Computed values

r2SCAN predicts that BiPt9Sc2 [No. 123] has a spectral position of the reflectivity minimum of 740 nm and a reflectivity at the bottom of the spectral dip of 55 %.
r2SCAN+rVV10 predicts that BiIn3Te2 [No. 139] has a spectral position of the reflectivity minimum of 530 nm and a reflectivity at the bottom of the spectral dip of 55 %.
r2SCAN gives LaPPt [No. 109] a spectral position of the reflectivity minimum of 630 nm and a reflectivity at the bottom of the spectral dip of 37 %.
r2SCAN predicts that GaSrZn2 [No. 38] has a spectral position of the reflectivity minimum of 550 nm and a reflectivity at the bottom of the spectral dip of 54 %.